melt-quenched amorphous InGaZnO$_{4}$ (quench rate 3 K/ps), Zn atom (neighbours O at 1.92, 2.10 and 2.11 Å; H at 1.58 Å; nearest metal Ga at 2.94 Å; 1.58 Å from the defect) at an O vacancy holding one H (charge -1; as H on metal; the missing O was bonded to 1 Ga and 3 Zn; nearest metals Zn at 2.0 Å, Ga at 2.0 Å, In at 2.1 Å, Zn at 2.8 Å and Ga at 2.9 Å) by HSE06 on r2SCAN geometries (remark: such values missed their lab check; a learned potential made the glass; metals trap two of the electrons, and in HSE06 such forms are almost never as stable as charge +1) => quadrupole coupling C_Q of ⁶⁷Zn -39.0 MHz, field-gradient asymmetry η 0.84